Simulation summary

Ga4PSb3 in R3m, Si substituting for Sb (site 2 of 3), 1 in 12; PET-OMAD-S (machine-learned potential); substitution energy 0.52 eV
MgCr₂Te₄ in I4₁/amd, No. 141, Cr-site Ti (Ti_{Cr}), 1 out of 8; DFT-r2SCAN (remark: doubtful: it includes the strain energy of another functional's geometry); substitution energy -0.81 eV
Ir₃Si in I4/mcm, No. 140, Ir-site Sc (Sc_{Ir}) (13-fold site), 1 out of 24; MACE-MPA-0 (machine-learned potential); substitution energy -1.32 eV
Ir₈In in I4/mmm, No. 139, Ir-site Co (Co_{Ir}) (next to 2 In and 10 Ir), 1 out of 24; DFT-PBEsol; substitution energy -0.07 eV
In3Ga2PSb4 in R3m, Bi substituting for Sb (site 2 of 4), 1 in 16; DFT-r2SCAN; substitution energy 0.38 eV
Sr₃Al₂Sn₄ in C2/m, No. 12, Al-site In (In_{Al}), 1 out of 6; DFT-HSE06 (remark: doubtful: it includes the strain energy of another functional's geometry); substitution energy 0.01 eV
WMo₃S₄Te₄ in P-6m2, No. 187, S-site Br (Br_{S}) (next to 3 Mo), 1 out of 16; DFT-r2SCAN (remark: doubtful: it includes the strain energy of another functional's geometry); substitution energy 1.07 eV
γ-TiAl in P4/mmm, Cu substituting for Al, 1 in 16; TM (remark: doubtful: it includes the strain energy of another functional's geometry); substitution energy 0.82 eV
Li₂BeSiTe₄ in I-4, No. 82, Be-site Al (Al_{Be}), 1 out of 4; BEEF-vdW; substitution energy 0.59 eV
Ca₂SnSe₄ in Pbam, No. 55, Se-site Sb (Sb_{Se}) (next to 4 Ca and 1 Sn), 1 out of 16; DFT-PBEsol; substitution energy 2.60 eV
Ta5In in C2/m, Zr substituting for Ta (site 1 of 3), 1 in 20; DFT-PBEsol; substitution energy -0.22 eV
B2 PdCu in Pm-3m, No. 221, Pd-site Sb (Sb_{Pd}), 1 out of 16; DFT-PBEsol; substitution energy -0.64 eV
Cd₄Zn₂S₃Te₃ in P3m1, No. 156, Cd-site Hg (Hg_{Cd}) (site 2 of 4), 1 out of 12; DFT (LDA) (remark: doubtful: it includes the strain energy of another functional's geometry); substitution energy 0.67 eV
MgZn₃Te₄ in Amm2, No. 38, Zn-site Au (Au_{Zn}) (site 2 of 2), 1 out of 12; DFT-HSE06; substitution energy 1.86 eV
TiAl2 in I41/amd, Sb substituting for Ti, 1 in 8; PET-OMat-S (machine-learned potential); substitution energy 2.63 eV
Cu₃AsTe₄ in Pmn2₁, No. 31, As-site Sb (Sb_{As}), 1 out of 4; PET-MAD-S 1.6 (machine-learned potential); substitution energy -0.05 eV
MnTe₂ in P-3m1, No. 164, Mn-site Ga (Ga_{Mn}), 1 out of 9; DFT-r2SCAN (remark: doubtful: it includes the strain energy of another functional's geometry); substitution energy 1.10 eV
BaIn2Sb in P4mm, Ge substituting for In, 1 in 16; DFT-PBEsol; substitution energy 0.59 eV
CaCu2As2 in Cmme, Zn substituting for Cu (5-fold site), 1 in 12; r2SCAN+rVV10; substitution energy 0.14 eV
CaMg2Au2 in P2/m, Pd substituting for Au, 1 in 12; DFT-HSE06; substitution energy -0.33 eV
In₃Al₂PSb₄ in R3m, No. 160, Sb-site Ge (Ge_{Sb}) (site 2 of 4), 1 out of 16; DFT-r2SCAN; substitution energy 0.74 eV
ZrMoSe₃Te in P3m1, No. 156, Se-site Sb (Sb_{Se}) (site 2 of 3), 1 out of 12; PET-OMAD-S (machine-learned potential) (remark: doubtful: it includes the strain energy of another functional's geometry); substitution energy 1.44 eV
Mg₄Rh₂AuCu in R-3m, No. 166, Mg-site Sn (Sn_{Mg}) (14-fold site), 1 out of 16; DFT-PBEsol (remark: doubtful); substitution energy -0.33 eV
Mg₃Rh₂PdIn₃ in P-62m, No. 189, Rh-site Co (Co_{Rh}), 1 out of 6; DFT-PBEsol; substitution energy 1.42 eV